DFT results

[MACE-MPA-0 (machine-learned potential)] InO3Sc (space group #12): bulk modulus B0 = 143 GPa
[PBE] CuO2Zn (space group #156), with the lattice vectors of CdZnO2 (remark: doubtful: a control may not isolate what it is meant to, or may not be quite as described): net magnetic moment μ = 0.17 Bohr magnetons per atom